At the MACE-MPA-0 (machine-learned potential) level, Zn_Si (site 1 of 2) in Nb2IrPdSi2 (Pmc21, No. 26) (1 of 8 replaced) shows a substitutional energy of 1.74 eV.